Q: What does PBEsol give for rock-salt LiH (ε_biax = -3.6% in the (111) plane, all other strains zero)?
A: The E(ε) − E(0) is 7.248 meV/atom and the mean biaxial stress (tension positive) is -4.408 GPa.

Task: estimate the PBE+D3(BJ) result for hexagonal ZrCl3 (P63/mcm) (biaxial ε∥ = -1%, (11-20) plane).
Answer: E(ε) − E(0) 1.142 meV/atom and mean biaxial stress (tension positive) -0.650 GPa